DFT results

1. dehydroxylated pyrophyllite (Al2Si4O11) (P-1), -1.5% axial strain in the [010] direction: SevenNet-l3i5+D3(BJ) (machine-learned potential) energy relative to the unstrained cell 1.368 meV/atom, uniaxial stress, positive in tension -2.198 GPa
2. HfTiSi2S8 (I-4m2), -0.75% axial strain in the [100] direction: DFT-r2SCAN energy relative to the unstrained cell 0.463 meV/atom, uniaxial stress, positive in tension -0.998 GPa
3. MgMoN2 (P63/mmc), +0.8% biaxial strain in the (11-20) plane: DFT-PBEsol energy relative to the unstrained cell 2.077 meV/atom, mean in-plane stress, positive in tension 4.526 GPa
4. In3Ga5Se5S3 (P3m1), -0.75% (0001) biaxial strain: r2SCAN+D3(BJ) energy relative to the unstrained cell 1.027 meV/atom, mean in-plane stress, positive in tension -0.880 GPa
5. half-Heusler ZrRhBi, -1% (001) biaxial strain: SCAN energy relative to the unstrained cell 3.608 meV/atom, mean in-plane stress, positive in tension -2.530 GPa
6. RbAu3Si (R3m), +1.5% (11-20) biaxial strain: N12 energy relative to the unstrained cell 2.657 meV/atom, mean in-plane stress, positive in tension 1.262 GPa
7. rock-salt indium nitride (Fm-3m), +6.75% shear, axes [110] and [001]: DFT-r2SCAN energy relative to the unstrained cell 24.21 meV/atom, shear stress 9.101 GPa
8. CaO2 (calcium peroxide) (Pna2_1), -3% (001) biaxial strain: BLYP energy relative to the unstrained cell 11.66 meV/atom, mean in-plane stress, positive in tension -4.768 GPa
9. w-boron nitride, +1.2% axial strain in the [1-100] direction: DFT-PBEsol energy relative to the unstrained cell 2.348 meV/atom, uniaxial stress, positive in tension 10.80 GPa
10. ZnSe (zinc selenide), under uniaxial strain of +4.5% in the [110] direction, other dimensions fixed: PET-OMat-S+D3(BJ) (machine-learned potential) energy relative to the unstrained cell 14.28 meV/atom, uniaxial stress, positive in tension 4.347 GPa
11. Cs2ZrBr5I (I4mm), +1.6% biaxial strain in the (100) plane: DFT-r2SCAN energy relative to the unstrained cell 1.265 meV/atom, mean in-plane stress, positive in tension 0.316 GPa
12. Y2ScInN4 (Pmm2), -3.6% axial strain in the [001] direction: revTPSS energy relative to the unstrained cell 17.94 meV/atom, uniaxial stress, positive in tension -11.81 GPa